Simulation summary

Calculations on a ZrO2/MoTe2 monolayer stack with r2SCAN meta-GGA (remark: a learned potential made the glass; this method failed its lab check) yield a density of the dielectric of 5.262 g cm⁻³ and an optical permittivity of the dielectric of 4.525.

Calculations on cubic CuI(110) on a tetragonal InGaAs2(112) [zincblende (110)] substrate, lattice match 2 with r²SCAN+rVV10 (remark: not checked against measurements) yield a valence band discontinuity ΔE_v (positive if higher in CuI) of 0.22 eV and a conduction band discontinuity ΔE_c (positive if higher in CuI) of 1.52 eV.

Calculations on Pb(111) on HfGeO4(112) (scheelite structure) with r²SCAN+rVV10 with HSE06 band edges yield an n-type Schottky barrier of 3.00 eV.

With r²SCAN+rVV10, we obtain for CuAu(101) on Si-ended La2SiO5(010) (X1 oxyorthosilicate structure) an interfacial separation of 2.06 Å.

Calculations on cubic BaS(100) on a cubic CdS(110) substrate with r²SCAN+rVV10 yield a work of separation of 0.48 J/m², a shortest distance across the interface of 2.62 Å and an interface dipole of -1.98 eV.

Calculations on C2/m BaBiO3(111) on R-3m B6As(10-11) with r²SCAN+rVV10 yield a work of separation of 3.32 J/m², a shortest distance across the interface of 1.40 Å and an interface dipole of -1.66 eV.

With r2SCAN meta-GGA, we obtain for a Si0.9P0.1O2.05/4H-SiC stack (remark: a learned potential made the glass) a density of the dielectric of 2.261 g cm⁻³ and an optical permittivity of the dielectric of 2.149.

Calculations on cubic CdS(110) on a tetragonal AlInP2(112) [zincblende (110)] substrate, lattice match 2 with r²SCAN+rVV10 with dielectric-dependent hybrid r²SCAN band edges (remark: not checked against measurements) yield a valence band discontinuity ΔE_v (positive if higher in CdS) of -1.01 eV and a conduction band discontinuity ΔE_c (positive if higher in CdS) of -0.78 eV.

With r²SCAN+rVV10, we obtain for hexagonal Nb2AlC(0001) on a cubic SrMnO3(111) substrate a shortest distance across the interface of 2.04 Å and an interface dipole of 0.78 eV.

With r²SCAN+rVV10, we obtain for CuZn(110) on Mo-ended MoB2(0001) (rhombohedral MoB2 structure) a work of separation of 3.85 J/m², a work of adhesion (limited to the metal's work of cohesion) of 3.23 J/m², a θ_c of 0 deg and an interfacial separation of 2.16 Å.

Calculations on TaGe2 on SiGe(110) with r²SCAN with HSE06 band edges yield an n-type Schottky barrier of 0.59 eV and a p-type Schottky barrier of 0.45 eV.

Calculations on C2/m Pt3Si(10-1) on C2/m Gd3BiO3(100) with r²SCAN+rVV10 (remark: this method failed a lab check: work of separation) yield a work of separation of 1.92 J/m².

Calculations on a largely disordered Ru3Lu electrode on HfO2, interfacial oxygen 2 nm⁻² with r²SCAN with HSE06 band edges (remark: a learned potential made the glass; doubtful) yield a p-type Schottky barrier of 3.955 eV.

With r²SCAN+rVV10, we obtain for tetragonal HfO2(100) on a cubic FeSi(110) substrate a work of separation of 1.61 J/m², a shortest distance across the interface of 1.71 Å and an interface dipole of -2.33 eV.

With HSE06 + SOC, we obtain for the In0.4375Ga0.5625As0.5625P0.4375/AlxGa1−xAs (x = 0.4375) heterojunction, pseudomorphic on AlP0.6875Sb0.3125(001) a conduction band discontinuity ΔE_c (positive if higher in Al0.4375Ga0.5625As) of 0.465 eV, a valence band discontinuity ΔE_v (positive if higher in In0.4375Ga0.5625As0.5625P0.4375) of 0.119 eV, a calculated E_g(In0.4375Ga0.5625As0.5625P0.4375) of 1.264 eV and a calculated E_g(Al0.4375Ga0.5625As) of 1.848 eV.

With r²SCAN+rVV10, we obtain for cubic HfO2(111) on a trigonal Pr2O2S(0001) substrate a work of separation of 1.00 J/m², a shortest distance across the interface of 2.08 Å and an interface dipole of 0.91 eV.